First-principles data

GGA-PBEsol run on SrAlGaB2O7 in R3 (remark: doubtful: the cell and its end members may not have kept one structure) finished: mixing energy relative to SrGa2B2O7 and SrAl2B2O7 in the R32 structure = -1.750 meV per atom